the 180° domain wall on (21-30) in wurtzite GaP, an IDB* with a kink every 2½ cells, whose step moves those kinks; r2SCAN+rVV10; average bond length of Ga in the domain interior 2.354 Å; l_av(Ga), domain wall 2.349 Å; mean gallium bond length at the transition state of the moving domain wall 2.344 Å
w-Ga₀.₉₁₇In₀.₀₈₃N with a 180° domain wall on (101̄0), zigzag-type IDB*, one random solid-solution snapshot, N = 216 sites; r2SCAN+rVV10; average bond length of Ga in the domain interior 1.949 Å; average bond length of In in the domain interior 2.113 Å; l_av(Ga), domain wall 1.943 Å; l_av(In), domain wall 2.115 Å
rutile TiO2 with 2 Ga for Ti and 1 O vacancy in 8 formula units, lowest arrangement found, (110) film clamped to the lattice of MoO2, space group P1; r2SCAN+rVV10 (remark: not checked against measurements; for one orientation of the dopants); average bond length at the Ga sites 1.894 Å; shortest bond distance involving gallium 1.798 Å; effective coordination number (ECN) of gallium 4.6; maximum Ga displacement from the ideal position 0.38 Å; average bond length at the Ti sites 1.908 Å; shortest bond distance involving titanium 1.727 Å
w-Ga₀.₈₃₃B₀.₁₆₇N with a 180° domain wall on (101̄0), zigzag-type IDB*, one random solid-solution snapshot, N = 216 sites; r2SCAN+rVV10; average bond length of Ga in the domain interior 1.937 Å; average bond length of B in the domain interior 1.632 Å; l_av(Ga), domain wall 1.930 Å; l_av(B), domain wall 1.638 Å
w-Ga₀.₆₆₇In₀.₃₃₃N with a 180° domain wall on (101̄0), zigzag-type IDB*, one random solid-solution snapshot, N = 216 sites; r2SCAN+rVV10; average bond length of Ga in the domain interior 1.962 Å; average bond length of In in the domain interior 2.129 Å; l_av(Ga), domain wall 1.957 Å; l_av(In), domain wall 2.125 Å